Computed values

A carbon-for-oxygen substitution in hafnium oxide HfO2 [Pca21] (most stable geometry for each charge state) was studied in DFT-r2SCAN (remark: not checked against measurements), where its (2−/1−) thermodynamic transition level above the valence band edge equals 2.38 eV, its ∂(ε(-1/-2) − E_VBM)/∂P equals 20 meV/GPa and its shift per unit pressure of the (-1/-2) trap depth measured from the conduction band edge, E_C − E_T equals -9 meV/GPa. Within ωB97M-V//ωB97X-D3(BJ), the dissociation of rearranged Sn(O)H⁺ into SnO and H⁺ in the gas phase (remark: not checked against measurements) is found to have a ΔE of dissociation at 0 K of 9.63 eV. the electron-attachment-induced cleavage of vapor-phase CoFCl into neutral CoF and the atomic chlorine anion was studied in CCSD(T)//ωB97X-D3(BJ) (remark: not checked against measurements; a ground state's spin is unsure), where its 0 K thermochemical threshold energy equals 0.92 eV. the gas-phase dissociation ZrCpMe3 → ZrMe3 + Cp was studied in ωB97M-V//ωB97X-D3(BJ) (remark: not checked against measurements), where its bond dissociation energy (BDE) at 0 K equals 4.50 eV. An O atom (of a hydroxyl; neighbours Zn at 2.04 Å (which has 4 O), Zn at 2.11 Å (4 O), In at 2.30 Å (5 O); H at 0.991 Å; 0.99 Å from the defect) at an O vacancy holding two H (charge +2; as one H on metal and a hydroxyl; the missing O was bonded to 2 In and 1 Zn; nearest metals In at 2.0 Å, In at 2.1 Å, Zn at 2.3 Å, In at 3.2 Å and Zn at 3.3 Å) in amorphous phase of In-Ga-Zn-O with 5:1:3 cation stoichiometry was studied in LAK on r2SCAN geometries (remark: such values missed their lab check; a learned potential made the glass), where its electric quadrupole coupling constant C_Q of the O-17 nucleus equals -4.74 MHz and its asymmetry parameter η of the electric field gradient tensor equals 0.37. Within RPBE on r2SCAN geometries, Ag at an Ru site in a-Ru80P20 (averaged over sites) (remark: not checked against measurements; a learned potential made the glass; sites were chosen for an easy hop of the host's atom) is found to have a defect-pair binding energy with a neighbouring V_Ru (positive: attractive, negative: repulsive) of 0.42 eV and a vacancy-mediated migration barrier into an adjacent Ru vacancy of 0.60 eV. Within DFT-r2SCAN, V_O near the Si4O5N2/Si(001) interface (0.6 Å into a-Si4O5N2 from interface 1, 2 Si neighbors, E_F = E_VBM(Si), O2 molecule reference) (remark: one site in one model; not checked against measurements) is found to have a ΔH_f (q = +2) of 7.10 eV, a ΔH_f (q = +1) of 6.67 eV, a ΔH_f (q = 0) of 5.84 eV, a ΔH_f (q = -1) of 7.14 eV and a ΔH_f (q = -2) of 8.74 eV. The reaction MoOCl4 → MoOCl3* + Cl* at a full inhibitor layer of aniline (bound by aniline → C6H6N* + ½ H2; 2.0 per nm²), less one molecule per cell, on bare W(110) surface (1.48 nm² supercell, gas pressure 10 Pa) was studied in transition-state theory on optB88-vdW//r2SCAN+rVV10 (remark: not checked against measurements; with estimated vibrations), where its log10[k(400 °C)/s⁻¹] for the adsorbed precursor state reacting equals 11.7. Within RPBE//r2SCAN+rVV10, the reaction SiH4(g) + Cl* → SiH3* + HCl(g) (exchange with a surface group; the two bonds swap partners) at a surface Si atom that is rebonded to a step on Cl-terminated Si(001)-(2×1) stepped surface whose SB step edges are rebonded (A = 4.73 nm² per surface cell) (remark: not checked against measurements) is found to have an adsorption energy before reaction (negative if bound) of 0.25 eV, an energy change on going from the separated reactants to the separated products of 0.66 eV, a reaction energy excluding product desorption (separated reactants to adsorbed products) of 1.32 eV and an E_des (product) of -0.66 eV. Within r2SCAN-D4//ωB97X-D3(BJ), the gas-phase reaction HfCl4 + SiH(NH2)3 → HfHCl3 + SiCl(NH2)3 (second reactant: a molecular model of a hydride on nitride; surface modeled: silicon nitride) (remark: not checked against measurements; the pair has a much lower bound form, so the molecule may stay on the site instead) is found to have a ΔH_rxn at 298 K of 86.0 kJ mol⁻¹. The reaction O-H* + Mo(NtBu)2(NMe2)2 → O-Mo(NtBu)2(NMe2)* + HNMe2 (Mo(NtBu)2(NMe2)2 = bis(tert-butylimido)bis(dimethylamido)molybdenum) on hydroxylated m-ZrO2(-111) with 4.5 × 10¹⁴ bridging OH/cm² (A = 1.33 nm² per cell) was studied in r2SCAN+rVV10 (remark: this method missed its lab check on barriers; a lower path may exist; includes a rearrangement of the surface), where its energy barrier with respect to the adsorbed state equals 0.65 eV. Within rev-vdW-DF2, CH3N(CH)CH3 adsorbed on the Al/Co termination of CoAl(110) (remark: some starts fell apart, so it may be short-lived) is found to have a sum of net atomic Bader charges over the adsorbate of -0.75 e, an adsorption-induced work function change at a coverage of one adsorbate per 0.91 nm² of -0.90 eV and a highest harmonic vibrational frequency of the adsorbate of 3022 cm^-1. NEt3 adsorbed on β-Si3N4(0001) with 6.0 F and 6.0 NH per nm² (molecular adsorbate, areal density 0.67 nm⁻²) was studied in r2SCAN+rVV10, where its adsorbate charge state from Bader charge analysis (net charge, electron gain negative) equals 0.04 e and its vacuum level shift upon adsorption equals -0.20 eV. gaseous Cr(guan)3 (guan: N,N'-diisopropyl-2-dimethylamidoguanidinato) was studied in PBE0-D3(BJ), where its molecular dipole moment equals 0.37 D, its highest occupied molecular orbital (HOMO) energy equals -5.11 eV, its calculated E_LUMO − E_HOMO equals 4.87 eV, its zero-point vibrational energy (ZPVE) equals 2292.3 kJ mol⁻¹, its S⦵(298 K) equals 1078 J/(mol K) and its harmonic ν̃ of the most intense IR band equals 1576 cm^-1. the gas-phase dissociative ionization e⁻ + AlMe3(CO) → AlMe3⁺ + CO + 2 e⁻ was studied in r2SCAN-D4//ωB97X-D3(BJ) (remark: not checked against measurements), where its 0 K thermochemical threshold energy equals 9.03 eV. A chlorine interstitial in sinoite (Si2ON2) was studied in DD-RSH-CAM (remark: a lower state may be missing; a charge may not be stable; this method missed its lab check on levels), where its zero-phonon line for electron capture in charge state 0 equals 5.40 eV, its reorganisation energy λ for electron capture by a centre of charge 0 equals 1.60 eV, its avg. phonon energy (e⁻ capture at q = 0) equals 75 meV, its lower bound to the Huang-Rhys S factor for electron capture at a centre in charge state 0 equals 21.4, its classical NMP barrier (e⁻ capture, initial charge state 0) equals 2.27 eV and its PL band maximum ħω_max for radiative capture of a CBM electron in charge state 0 equals 3.80 eV.